## the reaction N2O* → NO* + N* on Ir(111) precovered with 2.9 CH2CHCH2 per nm², 1.03 nm² cell
harmonic transition-state theory on rev-vdW-DF2 results
remark: this method missed its lab check on clean surfaces' barriers; the barrier may be far too high, as the path may not begin at the reactant's lowest pose
log10 of the forward rate constant in s⁻¹ (200 °C): 4.9
log10 of the forward rate constant in s⁻¹ (300 °C): 6.2
log10 of the forward rate constant in s⁻¹ (400 °C): 7.2
log10 of the backward rate constant in s⁻¹ (300 °C, per site at unit coverages): -3.6
log10 of the reaction probability per collision from the gas (300 °C, if the layer doesn't block it): -1.9

## Si3H8* → SiH3SiH2SiH2* + H* reaction on tmm-precovered (2.1 tmm/nm²) RuSi(110) of CsCl type with Ru/Si termination, 0.97 nm² cell, tmm: trimethylenemethane
r²SCAN+rVV10//rev-vdW-DF2 results
remark: the same calculation in rev-vdW-DF2 missed its lab check on clean surfaces' barriers; the surface itself rearranges; an adsorbate has partly split
reverse activation barrier from the separately adsorbed products: 1.37 eV

## amorphous Ga-Zn oxide (Ga:Zn = 1:5), O atom (bonded to 1 Ga and 2 Zn; 2.30 Å from the defect) at interstitial H (charge -1; as H on metal; nearest metals Zn at 1.6 Å, Zn at 1.7 Å, Zn at 3.1 Å, Zn at 3.5 Å and Ga at 3.5 Å)
HSE06 on r²SCAN geometries results
remark: such values missed their lab check; a learned potential made the glass; usually not the lowest form at this charge; includes a lasting rearrangement of the glass
quadrupole coupling C_Q of ¹⁷O: 3.98 MHz

## InGaZnO4 (space group P2/m), Hf on In's site next to a vacancy of Ga, with its cations ordered, on the In site with 6 O neighbours at a mean 2.19 Å, net spin 0 μB at charge +2 and 1 μB at charge +1, in a metastable form at charge +2 and +1
r²SCAN results
remark: the same atoms are lower as another defect; the spin is unsure; may be a broken-symmetry spin state; such barriers missed their lab check, and real ones can be far lower
classical capture barrier from the configuration-coordinate curves (electron capture at charge +2): 0.76 eV
Marcus capture barrier (electron capture at charge +2): 0.78 eV
classical capture barrier from the configuration-coordinate curves (hole capture at charge +1): 0.05 eV
Marcus capture barrier (hole capture at charge +1): 0.05 eV